Calculated properties

| compound | symmetry | system | theory | result |
|---|---|---|---|---|
| ordered In0.6Al0.4P0.6Sb0.4 | Cm | - | DFT (r2SCAN) | lattice constant a 7.334 Å; lattice constant b 4.246 Å; lattice constant c 17.56 Å; density 4.507 g/cm³; mean distance to the nearest neighbour 2.537 Å; mean distance from In to its 4 nearest neighbours 2.635 Å |
| ClNaO2 | C2/c | chlorine-site selenium, 1 in every 6 substituted | hybrid DFT (HSE06) | lattice constant a 6.610 Å; lattice constant b 6.596 Å; lattice constant c 6.482 Å; mean distance from the doped site to its 2 nearest neighbours 1.676 Å; change in volume per atom 0.989 % |